DFT results

[TPSS] (112̄0) trigonal Pb₂SSe surface in P3m1, no. 156, film thickness 4.2 Å (remark: doubtful: it includes the strain energy of another functional's geometry): surface energy = 0.2 J/m²
[LDA] (111) vacancy-ordered double perovskite cesium hexachlorostannate surface, film thickness 6.2 Å (remark: doubtful: it includes the strain energy of another functional's geometry): surface energy = 0.1 J/m²